DFT results

Hf15Ti47CuSi (Pm, No. 6); r2SCAN meta-GGA; formation energy per atom 0.0 eV atom⁻¹
RaNbO3 (P6_3/mmc, No. 194); r2SCAN+rVV10; formation energy per atom -3.0 eV atom⁻¹